Simulation summary

Q: What does r2SCAN+rVV10+SOC give for MoB (space group I41/amd) (uniaxial strain ε = +3% along [001])?
A: The density of states within about 0.2 eV of the Fermi level is 0.331 states/eV per atom.

Q: What does PBEsol give for Ge3S2Te4 (space group P3m1)?
A: The density of states within about 0.2 eV of the Fermi level is 0.682 states/eV per atom.

Q: What does LDA give for PtAg2Ti (space group P4/mmm)?
A: The density of states within about 0.2 eV of the Fermi level is 1.261 states/eV per atom, the mean Fermi velocity is 2.529 10⁵ m/s, the spin polarisation near the Fermi level is 15.79 % and the largest spin moment on one atom is 0.553 μB.

Task: estimate the MS0 result for Li4AuCu3 (space group Pmm2).
Answer: density of states within about 0.2 eV of the Fermi level 0.275 states/eV per atom

Q: What does LDA+U give for KRbMnF5 (space group Pmmm)?
A: The largest spin moment on one atom is 3.730 μB.

Q: What does r2SCAN give for YAlGeO5 (space group Pbam) (+3% biaxial strain in the (010) plane) (remark: doubtful)?
A: The hole mass (harmonic mean over directions) is 3.442 m_e.

Task: estimate the MACE-MPA-0 (machine-learned potential) result for Fe5Co2Pt (space group R3m).
Answer: bulk modulus 195 GPa

Task: estimate the PBEsol result for Cu4HfGeO8 (space group C2/m).
Answer: magnetic moment 0.27 μB/atom

Q: What does LDA give for Hf4NbN4 (space group I4/m) (at 10 GPa)?
A: The density of states within about 0.2 eV of the Fermi level is 0.327 states/eV per atom.

Q: What does PBEsol give for CoFe2Mn3 (space group Pm)?
A: The density of states within about 0.2 eV of the Fermi level is 1.541 states/eV per atom, the spin polarisation near the Fermi level is 20.29 % and the largest spin moment on one atom is 2.086 μB.

Task: estimate the TM result for B8P6SbAs (space group Amm2) (-1.2% uniaxial strain along [001]).
Answer: electron effective mass 0.30 m_e

Q: What does LDA give for Cu2MgSiS4 (space group I-42m)?
A: The formation energy is -0.89 eV/atom.

Task: estimate the PBEsol result for ZnRhSr2 (space group P21/m).
Answer: density of states within about 0.2 eV of the Fermi level 0.459 states/eV per atom

Q: What does LDA give for TiPt2Al (space group P4/mmm)?
A: The density of states within about 0.2 eV of the Fermi level is 0.735 states/eV per atom and the mean Fermi velocity is 3.499 10⁵ m/s.

Task: estimate the r2SCAN result for Ga6AuCa (space group P4/mmm) (biaxial ε∥ = -1.5%, (001) plane).
Answer: energy relative to the unstrained cell 0.245 meV/atom and mean in-plane stress, positive in tension 0.011 GPa

Q: What does PBEsol give for AgCo2S4 (space group Fd-3m) (under an applied pressure of 2.5 GPa)?
A: The computed band gap is 0.00 eV.

Q: What does TM give for InPtCu7 (space group Imm2) (remark: doubtful: it includes the strain energy of another functional's geometry)?
A: The formation energy is -0.07 eV/atom.

Q: What does MS0 give for WSn2S3Te2Se (space group Cm) (remark: doubtful: it includes the strain energy of another functional's geometry)?
A: The formation energy is -0.16 eV/atom.

Task: estimate the r2SCAN result for ordered NbAl0.5Ga0.5 (space group F222).
Answer: computed band gap 0.00 eV

Q: What does r2SCAN give for SnK2Cl4I2 (space group I4/mmm)?
A: The hole mass (harmonic mean over directions) is 1.189 m_e and the median energy of the optical transitions is 8.147 eV.

Q: What does WC give for Ag2P2S7 (space group C2/m)?
A: The density of states within about 0.4 eV of the Fermi level is 0.605 states/eV per atom.

Task: estimate the HSE06 result for MgSnPbTe3 (space group Imm2) (biaxial ε∥ = +1%, (100) plane).
Answer: lattice constant a 4.394 Å, lattice constant b 6.407 Å, lattice constant c 13.43 Å, density 6.437 g/cm³, mean distance to the nearest neighbour 3.051 Å and shortest distance from Sn to its first shell of neighbours 3.075 Å

Task: estimate the r2SCAN result for CuAgPdS4 (space group Imma) (under an applied pressure of 1.5 GPa).
Answer: longest distance from Ag to its first shell of neighbours 2.472 Å and change in volume -1.851 %

Experimentally, unstrained GaAs0.2Sb0.8 (alloy, F-43m) has a band gap of 0.68 eV (polycrystal, 300 K, optical).
Task: estimate the mBEEF result for ordered GaAs0.2Sb0.8 (space group I-4) (+1.5% biaxial strain in (110), no Poisson relaxation).
Answer: computed band gap 0.00 eV